Q: What does r²SCAN give for Hf2Mo3Ge4 (space group #14)?
A: The average DOS within approximately ±0.4 eV of the Fermi level is 0.587 states/eV per atom.

Q: What does r²SCAN+SOC give for the Sr2GaSbP(100) surface (space group #11) (7.0 Å thick) (remark: doubtful: it includes the strain energy of another functional's geometry)?
A: The surface formation energy is 0.35 J m-2.

Q: What does GGA-PBEsol give for a (10-11) film of Ta6Al7 (about 13 Å thick)?
A: The length of lattice vector a is 5.101 angstrom, the lattice constant b is 18.57 angstrom, the average nearest-neighbor distance ⟨d_NN⟩ is 2.629 angstrom and the thickness d from the bottommost to the topmost atom is 12.73 angstrom.

Q: What does GGA-PBEsol give for a Sc(Ba) center in Ba3W2O9 (space group #167) (substituted fraction x = 1/6)?
A: The ΔE_sub is 2.32 eV.